First-principles data

When the As_N–Sn_Ga complex in gallium(III) nitride is calculated with DFT-HSE06 (remark: shallow levels aren't counted), the only stable charge is 1 e.
When Cl on O's site next to Zr on Ga's site in β-Ga2O3 in C2/m is calculated with DFT-HSE06 (remark: shallow levels aren't counted), the only stable charge is 2 e.
When the Bi_Si–Hᵢ complex in elemental silicon is calculated with DFT-HSE06 (remark: shallow levels aren't counted), the only stable charge is 0 e.
When the Se_S–W_Mo complex in 2H-molybdenum(IV) sulfide in P6₃/mmc is calculated with DFT-HSE06 (remark: shallow levels aren't counted), the only stable charge is 0 e.
When the Ge_Si–Ge_Si complex in 4H-carborundum is calculated with DFT-HSE06 (remark: shallow levels aren't counted), the only stable charge is 0 e.
We ran DFT-HSE06 on the Zn_In–V_O complex in cubic indium sesquioxide (remark: shallow levels aren't counted) and found that its only stable charge is 1 e.
When the Mg_Zn–Znᵢ complex in zinc(II) oxide is calculated with DFT-HSE06 (remark: Mg_Zn–Zn_i(+2) has rearranged away from the named sites; shallow levels aren't counted), the only stable charge is 2 e.
When N on Se's site next to interstitial H in 2H-WSe2 in P63/mmc is calculated with DFT-HSE06 (remark: shallow levels aren't counted), the only stable charge is 0 e.